DFT results

PBEsol on rescaled r²SCAN geometries run on an extra O atom in amorphous Mo2C, mean over cells, without zero-point energy (remark: not checked against measurements; for H in metallic glasses such barriers are mostly above the measured ones; a learned potential made the glass) finished: energy barrier to permeation per permeating atom measured from gas-phase O₂ (S = 1) = -0.16 eV, diffusivity activation energy (Ea) = 2.46 eV